DFT results

According to TM, H4 Mg2 Pd1 [I4/mmm, tetragonal] has a calculated band gap Eg of 0.0 eV.
At the DFT-r2SCAN level, KGeH3 [P21/m] shows a hole effective mass mh* harmonically averaged over directions of 1.202 m_0.
According to DFT-r2SCAN, the (110) surface of SrPt2In3 [Cmcm] (6.7 Å film) has an average nearest-neighbor distance ⟨dNN⟩ of 2.761 Å, a slab thickness between the outermost nuclei of 5.817 Å and a minimum interatomic distance of 2.677 Å.
At the DFT-PBEsol level, the neutral V_Y defect (next to 5 Se and 1 Si) in Se4 Si1 Y5 [I4/m, tetragonal] (30-atom supercell, referenced to the pure elements) shows a formation energy of 2.1 eV.
At the DFT-r2SCAN level, the neutral Ni_Ag defect in Ag1 Cu4 Ni3 [Pmm2, orthorhombic] (cell size N_atoms = 32) shows a mean radial displacement of the defect's first coordination shell (positive outward) of -0.062 Å and a largest host-atom relaxation distance of 0.100 Å.
At the DFT-r2SCAN level, the neutral V_In defect (site 3 of 3) in Ag1 In5 Mg4 [P4/mmm, tetragonal] (cell size N_atoms = 40) shows a mean radial displacement of the defect's first coordination shell (positive outward) of -0.044 Å and a largest host-atom relaxation distance of 0.079 Å.
At the DFT-r2SCAN level, the neutral Pd_Bi defect (site 3 of 3) in Ag1 Bi4 Pd3 Sr2 [P-4m2, tetragonal] (30-atom supercell, referenced to the pure elements) shows a formation energy of 1.4 eV.
According to DFT-r2SCAN, Hf1 Zn4 Zr1 [F-43m, cubic] has a density of states N(E) averaged over approximately EF ± 0.4 eV of 0.921 states/eV per atom.